Calculated properties

Formula & Space group & Case & Functional & Remark & Result \\
\hline
strontium aluminum oxide Sr$_2$AlO$_4$ & I4/mmm & - & r²SCAN & - & density of states within about 0.2 eV of the Fermi level 1.029 states/eV per atom \\
Au$_5$Ag intermetallic & P$\bar{6}$2m & (10$\bar{1}$0) face, film 12.9 angstroms in thickness & r²SCAN & doubtful & density of states within about 0.2 eV of the Fermi level 0.250 states/eV per atom \\
ruthenium tungsten oxide RuWO$_5$ & Pmma & (110) face, film 4.0 angstroms in thickness & r2SCAN+rVV10 & - & density of states within about 0.2 eV of the Fermi level 0.336 states/eV per atom \\
Sc$_3$HfCu$_2$ intermetallic & P4/mmm & - & PBEsol & - & density of states within about 0.2 eV of the Fermi level 0.893 states/eV per atom; shear modulus (Hill average) 44.36 GPa; Young's modulus (Hill average) 114.4 GPa; elastic constant C11 143.9 GPa; elastic constant C12 62.67 GPa; elastic constant C13 67.90 GPa \\
Hf6InN & R-3 & (11-20) surface, 12.6 Å film & PBEsol & - & density of states within about 0.2 eV of the Fermi level 0.942 states/eV per atom \\
palladium copper phosphide Pd$_7$CuP$_2$ & I4/mmm & (100) face, film 3.9 angstroms in thickness & r²SCAN & doubtful & density of states within about 0.2 eV of the Fermi level 0.315 states/eV per atom \\
ZrPd$_2$Ag intermetallic & P4/mmm & - & r²SCAN & - & density of states within about 0.2 eV of the Fermi level 0.350 states/eV per atom; mean Fermi velocity 5.785 10⁵ m/s \\
CaY$_4$Rh$_5$ intermetallic & P4/mmm & - & HSE06 & - & density of states within about 0.2 eV of the Fermi level 0.325 states/eV per atom \\